DFT results

Q: What does r2SCAN on HSE06 geometries give for a $\mathrm{Ir_{C}}$ center in cubic diamond (C) (charge 0, spin 1/2, about C3v symmetry, nucleus: C with 4 C at 1.52 to 1.55 Å, 4.01 Å from the atom with the most spin, mean of 3 alike) (remark: in a test radical the isotropic part was over 25% off the all-electron value)?
A: The ¹³C isotropic hyperfine parameter a$_{iso}$ is 18.0 MHz and the ¹³C anisotropic hyperfine parameter b (A∥ = a + 2b) is 1.49 MHz.

Task: estimate the HSE06 (partly with r2SCAN force constants) + T-matrix and Boltzmann transport result for a $\mathrm{Cl_{As}}$ center in cubic BAs (space group F$\bar{4}$3m) (charge state +2, free-carrier scattering neglected, defect concentration 1 × 10²⁰ cm⁻³) (remark: the same calculation in r2SCAN missed its lab check on dopants that give free carriers; from a small supercell, whose images affect the defect strongly; rough, as an atom is too loosely held to be harmonic).
Answer: drop in κ$_{lat}$ at T = 300 K 94 % and defect-induced thermal resistivity at 300 K 9.5 m K/kW

Q: What does DD-PBE0 on HSE06 geometries give for Ti on Hf's site next to a vacancy of O in HfSiO4 (space group I41/amd) (charge -1, spin 1/2, about Cs symmetry, nucleus: Ti with 7 O at 2.11 to 2.27 Å, part of the defect and with the most spin) (remark: transition-metal guests' couplings missed their lab check; much of the isotropic part may be the PAW potential's error; the orbital term is left out, and may be large)?
A: The ⁴⁷Ti isotropic hyperfine coupling constant is 46.8 MHz.

Q: What does transition-state theory on ωB97M-V//r2SCAN+rVV10 give for the etch step (*O)2SiF2 + CF3(g) → (*O)SiF2(CF3) + *O• (CF3• breaking the Si-O back bond, from the Si side) on (0001) surface of α-quartz SiO$_{2}$ with 9.7 F per nm² (cell area 1.44 nm²) (remark: r2SCAN+rVV10 missed its lab check on barriers; semilocal DFT tends to lower or remove radicals' barriers)?
A: The lg(r/s⁻¹) per free surface site at 25 °C, starting from the gas at a pressure of 1 Torr is -44.1, the lg(r/s⁻¹) per free surface site at 250 °C, starting from the gas at a pressure of 1 Torr is -24.6, the lg(r/s⁻¹) per free surface site at 600 °C, starting from the gas at a pressure of 1 Torr is -14.0, the log10 of the rate constant (s⁻¹) from the adsorbed state at 25 °C is -36.0 and the log10 of the rate constant (s⁻¹) from the adsorbed state at 250 °C is -15.7.